Task: estimate the r²SCAN result for CdZnSn2As4 (I-4) (at 4.5 GPa).
Answer: min. optical phonon freq. at Γ (imag. as negative) 45.01 cm-1

Task: estimate the SOGGA11 result for CdTl2SiSe4 (I-42m) (remark: doubtful: it relaxed to a cell whose proportions differ from the given one's by over 8%).
Answer: min. optical phonon freq. at Γ (imag. as negative) -72.82 cm-1, average ε∞ 5.293 and zero-frequency electronic refractive index (directional average) 2.301

Q: What does PET-OMat-S (machine-learned potential) give for Au2 In4 Pd1 (R-3m)?
A: The min. optical phonon freq. at Γ (imag. as negative) is 45.80 cm-1.

Q: What does GGA-PBEsol give for Al1 B1 O4 Zn1 (I-4) (under an applied pressure of 4 GPa)?
A: The min. optical phonon freq. at Γ (imag. as negative) is 186.5 cm-1, the average ε∞ is 3.181, the zero-frequency electronic refractive index (directional average) is 1.783 and the Δn (ne − no) is -0.004.